First-principles data

With r2SCAN, we obtain for Ag solute at the Σ3 (112)[11̄0] STGB in fcc Ir (A = 0.72 nm² per solute) (remark: not checked against measurements) a ΔE_seg,FS from substitutional bulk Ir, solute in as-cleaved position, negative if bound of -0.98 eV.